First-principles data

According to transition-state theory on r²SCAN+rVV10, the reaction SiMe2(NMe2)2 → C6H17N2Si* + H* (by C-H scission; SiMe2(NMe2)2 = bis(dimethylamino)dimethylsilane) on pristine C54-TiSi2(001) (10 Pa gas pressure, 1.57 nm² cell) (remark: this method missed its lab check on sticking probabilities; other bonds change too; the slab has a lower form) has a log10 of the reverse rate constant in s⁻¹ (250 °C) of 9.5.
According to transition-state theory on optB88-vdW//r²SCAN+rVV10, the reaction RuO4 → RuO4* (between the inhibitors) at a full inhibitor layer of aniline (bound by aniline → C6H6N* + ½ H2; 5.4 per nm²), less one molecule per cell, on bare Cu(111) (1.48 nm² cell, gas at 10 Pa) (remark: not checked against measurements; from a constrained structure, not a true saddle; the top may be a constrained point on the way into the layer; with estimated vibrations) has a log10 of the reverse rate constant in s⁻¹ (250 °C) of -15.1 and a log10 of the reaction probability per collision (250 °C) of -8.6.
According to transition-state theory on r²SCAN+rVV10, the reaction Ru(tmm)(CO)3 → Ru(tmm)(CO)2* + CO* (Ru(tmm)(CO)3 = tricarbonyl(trimethylenemethane)ruthenium) at a full inhibitor layer of ethanol (bound by EtOH → C2H5O* + ½ H2; 6.7 per nm²) on TiN(100) (clean surface) (10 Pa gas pressure, 1.78 nm² cell) (remark: not checked against measurements; with estimated vibrations) has a log10 of the reverse rate constant in s⁻¹ (250 °C) of 0.2.
According to transition-state theory on optB88-vdW//r²SCAN+rVV10, the reaction MoO2(acac)2 → C10H13MoO6* + H* (by C-H scission; MoO2(acac)2 = bis(acetylacetonato)dioxomolybdenum) at a full inhibitor layer of acetic acid (bound by AcOH → C2H3O* + O* + ½ H2; 3.9 per nm²), less one molecule per cell, on Mo (110), bare (10 Pa gas pressure, 1.54 nm² cell) (remark: not checked against measurements; no path to this product was searched; with estimated vibrations) has a log10 of the reverse rate constant in s⁻¹ (250 °C) of 5.3.
According to transition-state theory on rev-vdW-DF2//r²SCAN+rVV10, the reaction MoCl5 → MoCl4* + Cl* at a full inhibitor layer of 1,3-dimethylimidazol-2-ylidene (bound by IMe → C5H7N2* + ½ H2; 3.4 per nm²), less one molecule per cell, on W (110), bare (10 Pa gas pressure, 1.48 nm² cell) (remark: not checked against measurements; an unconfirmed saddle; with estimated vibrations) has a log10 of the reverse rate constant in s⁻¹ (400 °C) of 11.3 and a log10 of the reaction probability per collision (400 °C) of 0.0.
According to transition-state theory on r²SCAN+rVV10, the reaction OH* + PhCOOH → C7H5O2* + H2O (PhCOOH = benzoic acid) on a-Al2O3 with a surface OH coverage of 7.2 per nm² (10 Pa gas pressure, 1.11 nm² cell) (remark: this method missed its lab check on sticking probabilities; a lower path may exist; an unconfirmed saddle; one patch of a glass that a learned potential made; the slab has a lower form; with estimated vibrations) has a log10 of the reverse rate constant in s⁻¹ (250 °C) of 11.8 and a log10 of the reaction probability per collision (250 °C) of 0.0.
According to transition-state theory on r²SCAN+rVV10, the reaction MoCl5 → MoCl4* + Cl* at a full inhibitor layer of trimethoxy(propyl)silane (bound by Si(nPr)(OMe)3 → SiC6H15O3* + ½ H2; 1.9 per nm²), less one molecule per cell, on bare Ru(0001) (1.57 nm² cell, gas at 10 Pa) (remark: not checked against measurements; other bonds change too; with estimated vibrations) has a log10 of the reverse rate constant in s⁻¹ (400 °C) of 7.8.
At the transition-state theory on rev-vdW-DF2//r²SCAN+rVV10 level, the reaction [C4H9O3P]H* + Mo(NtBu)2(NMe2)2 → [C4H9O3P]Mo(NtBu)2(NMe2)* + HNMe2 (Mo(NtBu)2(NMe2)2 = bis(tert-butylimido)bis(dimethylamido)molybdenum) at a full inhibitor layer of butylphosphonic acid (bound by BuPO3H2 + OH* → PC4H10O3* + H2O; 3.4 per nm²), less one molecule per cell, on a-SiO2 with a surface OH coverage of 4.1 per nm² (10 Pa gas pressure, 1.45 nm² cell) (remark: not checked against measurements; a chelated product may be lower; a lower path may exist; from a constrained structure, not a true saddle; one patch of a glass that a learned potential made; the slab has a lower form; the top may be a constrained point on the way into the layer; with estimated vibrations) shows a log10 of the reverse rate constant in s⁻¹ (250 °C) of 1.3.
At the transition-state theory on r²SCAN+rVV10 level, the reaction HfCl4 → HfCl3* + Cl* at a full inhibitor layer of butylamine (bound by BuNH2 + OH* → C4H10N* + H2O; 4.2 per nm²) on a-HfO2 with a surface OH coverage of 6.7 per nm² (10 Pa gas pressure, 1.19 nm² cell) (remark: not checked against measurements; from a constrained structure, not a true saddle; one patch of a glass that a learned potential made; other bonds change too; with estimated vibrations) shows a log10 of the reverse rate constant in s⁻¹ (250 °C) of 7.3 and a log10 of the forward rate per site in s⁻¹, ignoring the reverse reaction (250 °C) of 4.1.
At the transition-state theory on r²SCAN+rVV10 level, the reaction N-H* + MoCl5 → N-MoCl4* + HCl on amorphous Si3N4 surface with 4.3 NH2 nm⁻² and 4.3 NH nm⁻² (10 Pa gas pressure, 1.16 nm² cell) (remark: this method missed its lab check on sticking probabilities; its edge-sharing tetrahedra may be unusually reactive; one patch of a glass that a learned potential made; the adsorbed by-product has given its proton to another atom; the slab has a lower form) shows a log10 of the reverse rate constant in s⁻¹ (250 °C) of 11.5.